compound & case & theory & remark & result \\
\hline
a-GaZnO (Ga:Zn = 1:1) & O atom (bonded to 1 Ga and 3 Zn; 2.84 Å from the defect) at an O vacancy (charge +2; the missing O was bonded to 2 Ga and 1 Zn; nearest metals Zn at 2.0 Å, Ga at 2.2 Å, Ga at 2.9 Å, Zn at 3.3 Å and Ga at 3.5 Å) & LAK on r2SCAN geometries & such values missed their lab check; a learned potential made the glass & ¹⁷O QCC (C_Q) 1.68 MHz \\
a-InGaO (In:Ga = 3:1) & O atom (bonded to 2 In and 1 Ga; 3.27 Å from the defect) at an O vacancy (charge 0; the missing O was bonded to 3 In and 1 Ga; nearest metals In at 1.7 Å, In at 2.0 Å, Ga at 2.4 Å, In at 2.7 Å and In at 3.6 Å) & HSE06 on r2SCAN geometries & such values missed their lab check; a learned potential made the glass & ¹⁷O QCC (C_Q) 4.48 MHz \\
non-crystalline In–Ga–Zn oxide with [In]:[Ga]:[Zn] = 1:1:4 & O atom (bonded to 2 In, 1 Ga and 1 Zn; 2.96 Å from the defect) at an O vacancy holding two H (charge +2; as one H on metal and a hydroxyl; the missing O was bonded to 2 In and 2 Zn; nearest metals In at 1.9 Å, Zn at 2.1 Å, Zn at 2.2 Å, Ga at 3.1 Å and In at 3.2 Å) & DFT-r2SCAN & such values missed their lab check; a learned potential made the glass & ¹⁷O QCC (C_Q) -2.39 MHz; asymmetry parameter η of the electric field gradient tensor 0.21 \\
non-crystalline In–Ga–Zn oxide with [In]:[Ga]:[Zn] = 5:1:6 & O atom (bonded to 4 In; 3.01 Å from the defect) at interstitial H (charge -1; as a hydroxyl; nearest metals In at 2.6 Å, In at 2.6 Å, In at 2.6 Å, Ga at 2.7 Å and Zn at 2.9 Å) & HSE06 on r2SCAN geometries & such values missed their lab check; a learned potential made the glass; it may ionize in a larger cell; metals trap two of the electrons, and in HSE06 such forms are almost never as stable as charge +1; includes a lasting rearrangement of the glass & ¹⁷O QCC (C_Q) 3.14 MHz \\
non-crystalline In–Ga–Zn oxide with [In]:[Ga]:[Zn] = 2:3:1 & O atom (bonded to 1 In and 2 Ga; 3.31 Å from the defect) at interstitial H (charge -1; as a hydroxyl; nearest metals In at 2.3 Å, Ga at 2.5 Å, Ga at 2.6 Å, Ga at 2.7 Å and Zn at 3.0 Å) & LAK on r2SCAN geometries & such values missed their lab check; a learned potential made the glass; metals trap two of the electrons, and in HSE06 such forms are almost never as stable as charge +1; includes a lasting rearrangement of the glass & ¹⁷O QCC (C_Q) 5.44 MHz \\
non-crystalline In–Ga–Zn oxide with [In]:[Ga]:[Zn] = 2:1:2 & O atom (bonded to 2 Ga and 1 Zn; 3.27 Å from the defect) at interstitial H (charge +1; as a hydroxyl; nearest metals In at 2.6 Å, Zn at 2.7 Å, In at 2.7 Å, Ga at 2.7 Å and In at 3.0 Å) & DFT-r2SCAN & such values missed their lab check; a learned potential made the glass & ¹⁷O QCC (C_Q) 5.43 MHz; asymmetry parameter η of the electric field gradient tensor 0.24 \\
amorphous Ga-Zn oxide (Ga:Zn = 1:2) & O atom (bonded to 2 Ga and 1 Zn; 3.80 Å from the defect) at an O vacancy with one H 2.6 Å away (charge -1; as H on metal; the missing O was bonded to 4 Zn; the metals nearest to the vacant site are Zn at 1.5 Å, Zn at 1.6 Å, Zn at 1.8 Å, Zn at 2.1 Å and Zn at 3.5 Å) & DFT-r2SCAN & such values missed their lab check; a learned potential made the glass; metals trap two of the electrons, and in HSE06 such forms are almost never as stable as charge +1 & ¹⁷O QCC (C_Q) 4.23 MHz; asymmetry parameter η of the electric field gradient tensor 0.82 \\
a-GaZnO (Ga:Zn = 1:5) & O atom (bonded to 4 Zn; 1.84 Å from the defect) at interstitial H (charge +1; as a hydroxyl; nearest metals Zn at 2.4 Å, Zn at 2.4 Å, Zn at 2.5 Å, Zn at 2.5 Å and Zn at 2.7 Å) & HSE06 on r2SCAN geometries & such values missed their lab check; a learned potential made the glass & ¹⁷O QCC (C_Q) 2.56 MHz \\
non-crystalline In–Ga–Zn oxide with [In]:[Ga]:[Zn] = 2:1:3 & O atom (bonded to 2 Ga and 1 Zn; 2.94 Å from the defect) at interstitial H (charge -1; as H on metal; nearest metals Zn at 1.7 Å, Ga at 1.8 Å, In at 2.6 Å, Ga at 3.0 Å and Zn at 3.0 Å) & DFT-r2SCAN & such values missed their lab check; a learned potential made the glass; usually not the lowest form at this charge & ¹⁷O QCC (C_Q) 5.55 MHz; asymmetry parameter η of the electric field gradient tensor 0.44 \\
am-In$_2$O$_3$ & O atom (bonded to 4 In at 2.10 to 2.37 Å), melt-quench model no. 5, without defects & DFT-r2SCAN & such values missed their lab check; a learned potential made the glass & ¹⁷O QCC (C_Q) 1.83 MHz; asymmetry parameter η of the electric field gradient tensor 0.68 \\
a-GaZnO (Ga:Zn = 5:1) & O atom (bonded to 2 Ga and 1 Zn; 3.14 Å from the defect) at interstitial H (charge -1; as a hydroxyl; nearest metals Ga at 2.4 Å, Ga at 2.5 Å, Ga at 2.5 Å, Ga at 2.6 Å and Zn at 2.6 Å) & HSE06 on r2SCAN geometries & such values missed their lab check; a learned potential made the glass; metals trap two of the electrons; includes a lasting rearrangement of the glass & ¹⁷O QCC (C_Q) 6.19 MHz \\
am-Ga$_2$O$_3$ & O atom (bonded to 3 Ga; 3.17 Å from the defect) at an O vacancy holding one H (charge -1; as H on metal; the missing O was bonded to 3 Ga; nearest metals Ga at 1.5 Å, Ga at 1.8 Å, Ga at 2.2 Å, Ga at 3.3 Å and Ga at 3.4 Å) & LAK on r2SCAN geometries & such values missed their lab check; a learned potential made the glass; metals trap two of the electrons & ¹⁷O QCC (C_Q) 5.47 MHz \\